Computed values

HSE06 hybrid DFT predicts that the Ag(Hf) defect in HfZrO4 (space group Cmmm, orthorhombic) (remark: less sure for a partly filled d or f shell; a charge may not be stable; the host's gap may be too narrow) has a transition level above valence band (+1/0) of 0.75 eV, a transition level below conduction band (+1/0) of 4.61 eV, a transition level above valence band (0/-1) of 0.95 eV and a transition level below conduction band (0/-1) of 4.40 eV.

r2SCAN+rVV10 gives an O atom (bonded to Ru) of intact adsorbed RuO4 on clean (0001) surface of hexagonal La2O3 (adsorbed at a surface density of 0.83 × 10¹⁴ per cm²) a bond length O-Ru of 1.70 Å and a height above the adsorbate-free surface's top heavy atom of 3.9 Å.

RPBE on rescaled rev-vdW-DF2 geometries predicts that outward hopping of C atoms at the TiSi(210) surface with Si/Ti termination (axes b < c < a, 1.0 C atoms/nm², from its most stable site 2.15 to 4.3 Å deep to that up to 2.15 Å deep) (remark: not checked against measurements) has an overall barrier (without zero-point energy) of 1.36 eV.

HSE06-D3(BJ)//r2SCAN+rVV10 gives the reaction O-GaEt2* + NH2 → O-GaEt(CH2CH2)* + NH3 (hydrogen abstraction by a radical; following O-H* + GaEt3 → O-GaEt2* + C2H6; the grafted Ga is bonded to one O and one OH of the surface) on α-cristobalite SiO2(101) surface with 4.9 single silanol groups/nm² (lateral cell size 1.63 nm²) (remark: not checked against measurements; depends by tenths of an eV on whether the radical is hydrogen-bonded; depends on whether the radical takes a hydrogen bond) an activation barrier (from the adsorbed state) of 0.21 eV, a transition-state energy (relative to the separated reactants) of -0.32 eV, a reverse barrier (from the adsorbed products) of 0.88 eV and an overall barrier (largest rise from any state to a later one, desorption included) of 0.67 eV.

HSE06 hybrid DFT predicts that the V(Ti) defect in rutile TiO2 (space group P4_2/mnm, tetragonal) (spin state with total moment 1 μB for defect charge -1 and 0 μB for defect charge -2, metastable form of the defect at charge -2) (remark: one charge is never the lowest (negative U); depends on the cell's size; such energies were too low in their lab check) has a vertical emission energy if radiative (electron capture at charge -1) of 0.16 eV and a vertical photoionization energy (electron release from charge -2) of 3.27 eV.

r2SCAN+rVV10 gives the band of the rock of CH3 bonded to Si (the 3rd highest in wavenumber of 3 such; one mode per cell) at the reacting site before the step SiMe3* → SiMe2* + Me* (earlier: SiMe3(NMe2) dissociates at its bond to NMe2) on clean (111) surface of iridium (A_cell = 1.0 nm²) (remark: such values missed their lab check in r2SCAN+rVV10) a harmonic wavenumber of 663 cm-1 and a harmonic wavenumber with D in place of H of 499 cm-1.

rev-vdW-DF2 predicts that adsorbed C2H2 on CoAl(110) (mixed Al/Co termination, Al(CH3) precoverage 7.7 nm⁻²) (lateral cell area: 0.91 nm²) has a shortest bond from adsorbate C to surface Al of 2.03 Å, a shortest bond from adsorbate C to surface Co of 2.02 Å, a longest C-H bond length within the adsorbate of 1.11 Å and a C-C bond length within the adsorbate of 1.40 Å.

r2SCAN meta-GGA gives oxygen trapped by the molybdenum vacancy in MoSi2 (space group I4/mmm, tetragonal) (O adjacent to 3 Si) (remark: rough, from a coarse k-mesh) a relaxation volume of 1.1 Å³.

r2SCAN+rVV10 gives a surface Si atom (bonded to 2 Si and Ge, and to O of the adsorbate; 2.8 Å below the adsorbate-free surface's top heavy atom) beside adsorbed atomic O on (100) surface of Si0.5Ge0.5 with each dimer capped by OH at silicon and H at germanium, the groups alternating sides along the row (adsorbed at a surface density of 0.82 × 10¹⁴ per cm²) (remark: one random arrangement of the alloy; a bond of the surface opens) a shortest bond length Si-Si of 2.37 Å, a longest bond length Si-Si of 2.38 Å, a bond length Si-Ge of 2.37 Å and a bond length Si-O (to the adsorbate) of 1.66 Å.

LAK on r2SCAN geometries predicts that a Zn atom (with a share of the trapped electrons; neighbours O at 2.01, 2.02 and 2.03 Å; nearest metal Zn at 2.59 Å; 4.01 Å from the defect) at interstitial H (charge -1; as a hydroxyl; nearest metals Zn at 2.3 Å, Zn at 2.5 Å, Zn at 2.5 Å, Zn at 2.6 Å and Ga at 2.9 Å) in a-In–Ga–Zn–O with cation ratio In:Ga:Zn = 1:1:4 (remark: such values missed their lab check; a learned potential made the glass; it may ionize in a larger cell; metals trap two of the electrons, and in HSE06 such forms are almost never as stable as charge +1; includes a lasting rearrangement of the glass; the sign means little, as η is near 1) has a quadrupole coupling C_Q of ⁶⁷Zn of -13.2 MHz and a field-gradient asymmetry η of 0.98.

r2SCAN+rVV10 predicts that a free-standing (001) film of 6 cation layers cut from tetragonal (P42/nmc) ZrO2 (indexed on a 3.6 × 3.6 × 5.2 Å cell, with 1 NH3 taken up on each face per 26 Å² cell) (remark: not checked against measurements; the film left that phase as it relaxed, and what it became depends on the search; sensitive to the arrangement of H; the k-mesh can miss a band edge) has an ionisation energy (mean of both faces) of 5.39 eV, an electron affinity (mean of both faces) of 0.87 eV and a calculated band gap (counting any surface states) of 4.5 eV.

DD-r2SCAN predicts that a nearest-neighbor Bi(Si)–Te(Si) pair in Si (minimum-energy configuration at every charge state) (remark: the pair may not be bound) has a relaxation volume (charge +3, Fermi level at the valence band top) of 29.3 Å³, a relaxation volume (charge +3, Fermi level at the conduction band bottom) of 21.1 Å³, a slope of the formation energy with tensile biaxial strain in the (001) plane (charge +3, Fermi level at the valence band top) of -229 meV/%, a slope of the formation energy with tensile strain under uniaxial stress along [110] (charge +3, Fermi level at the valence band top, minimum over orientations) of -114 meV/% and a slope of the formation energy with tensile strain under uniaxial stress along [110] (charge +3, Fermi level at the valence band top, maximum over orientations) of -100 meV/%.

r2SCAN meta-GGA gives a freestanding 1.07 nm thick membrane with (001) surface orientation, made of TiSi2 (space group Fddd, orthorhombic) (thickness of 5 atomic layers, top surface covered by an ordered layer of adsorbed chlorine at 5.1 atoms nm⁻², lattice parameters ordered a < b < c) (remark: not checked against measurements; for the clean film: magnetic here, unlike the bulk, perhaps spuriously) an adsorption energy per Cl atom (against ½ Cl2, negative if bound, without zero-point energy) of -2.75 eV.

ωB97M-V/SMD//B3LYP-D4 with no outer waters gives the aqueous [Pt(SO4)(OH)(H2O)2]⁻ ion (square planar, singlet, ligand bound by 1 sulfuryl O; ligand, in any protonation state: sulfate) a Wiberg bond order from Pt to the ligand's sulfuryl O of 0.43, a Wiberg bond order from Pt to hydroxide of 0.54, a lowest Wiberg bond order from Pt to water of 0.29 and a highest Wiberg bond order from Pt to water of 0.32.

optB88-vdW//rev-vdW-DF2 predicts that the elementary step BBr2* + * → BBr* + Br* on Mo(111) (remark: the same calculation in rev-vdW-DF2 missed its lab check; no saddle was found on the path; a reactant or product has no intact minimum; further bonds break past the saddle) has an energy of the proposed path's top above the adsorbed reactant of 0.00 eV.

HSE06 on r2SCAN+rVV10 geometries predicts that flat-held layered hexagonal AlN containing P substituents on 8.33% of anion sites (Al48P4N44 periodic cell, no epitaxial constraint, relaxed lattice) (remark: not checked against measurements) has an energy relative to the wurtzite phase of 357.2 meV per formula unit.

DD-PBE0 on HSE06 geometries gives a vacancy of O next to a vacancy of O in InGaZnO4 (space group P2/m) (Ga and Zn ordered in rows, charge +1, spin 1/2, on the O site with 3 In and 1 Zn at a mean 2.12 Å and the O site with 3 In and 1 Zn at a mean 2.12 Å, about C2h symmetry, nucleus: Ga with 5 O at 1.88 to 2.15 Å, 3.62 Å from the atom with the most spin, mean of 4 alike) (remark: this charge is never the stable one; the isotropic part lacks core polarization) an isotropic ⁶⁹Ga hyperfine coupling a of 14.8 MHz and an axial ⁶⁹Ga hyperfine coupling b (A∥ = a + 2b) of 0.15 MHz.

RPBE//rev-vdW-DF2 predicts that the reaction Rh(acac)(cod)* → Rh(cod)* + acac* on Rh(111) precovered with 2.5 CH3 per nm² (1.57 nm² cell, acac: acetylacetonate, cod: 1,5-cyclooctadiene) (remark: the layer rearranges into a higher form than its reference, and a lower one may exist; the search may have missed a lower arrangement of the layer; DFT didn't follow the whole path; the reactant is unbound in this method, so this means little) has an activation barrier from the adsorbed reactant of 0.46 eV.

r2SCAN on HSE06 geometries gives a nearest-neighbor Mn(Ga)–F(i) pair in GaN (charge -1, spin 2, about Cs symmetry, nucleus: Mn with 1 F at 1.82 Å and 4 N at 1.95 to 2.08 Å, part of the defect and with the most spin) (remark: transition-metal guests' couplings missed their lab check; the orbital term is left out, and may be large) an isotropic ⁵⁵Mn hyperfine coupling a of -76.4 MHz and an axial ⁵⁵Mn hyperfine coupling b (A∥ = a + 2b) of -29.4 MHz.

r2SCAN meta-GGA gives a Ga atom (bonded to 5 O at 1.91 to 2.00 Å) in a-In-Ga-O (cation ratio In:Ga = 1:2) (non-defective cell, melt-quench realization 3) (remark: such values missed their lab check; a learned potential made the glass) a quadrupole coupling C_Q of ⁷¹Ga of -13.0 MHz and a field-gradient asymmetry η of 0.33.

RPBE//rev-vdW-DF2 gives the splitting of surface-bound SiH2I2 into adsorbed SiH2I and one iodine adatom on the silicon-terminated (110) face of Mo3Si precovered with 8.9 chlorine atoms per square nanometer (lateral cell area: 1.35 nm²) (remark: the layer rearranges into a higher form than its reference, and a lower one may exist) a reverse activation barrier from the separately adsorbed products of 1.28 eV and an energy of the transition state relative to the gas-phase reactant of 4.58 eV.

HSE06 hybrid DFT gives the H-decorated V_O near the interface between amorphous Al2O3 and the (-201) face of β-Ga2O3 (3.3 Å inside β-phase Ga2O3 from interface #1) (remark: one site in one model; shallow levels aren't counted; the passivant doesn't stay bonded at the defect) a stable charge with the Fermi level at the VBM of β-Ga2O3 of 3 e and a stable charge with the Fermi level at the CBM of β-Ga2O3 of 1 e.

rev-vdW-DF2 gives the band of the in-plane vibration of H bonded to three Ru (the higher in wavenumber of 2 such; one mode per cell) at the reacting site after the step RuCp2 → C10H9Ru* + H* (RuCp2 dissociates at a C-H bond of a ring) on Ru(0001), with a quarter layer of O in hcp hollows (2×2) (1.0 nm² cell) (remark: such values missed their lab check in r2SCAN+rVV10; the product may have lower forms) a harmonic wavenumber of 886 cm-1.

harmonic transition-state theory on r2SCAN+rVV10//rev-vdW-DF2 predicts that SiH3CH3* → SiH2CH3* + H* on a RuSi(110) slab (CsCl type, Ru/Si-terminated) with a preadsorbed Si coverage of 14.4 nm⁻² (lateral cell area: 0.97 nm²) (remark: the same calculation in rev-vdW-DF2 missed its lab check on clean surfaces' barriers; the surface itself rearranges) has a log10 of the backward rate constant in s⁻¹ (300 °C, per site at unit coverages) of 3.4.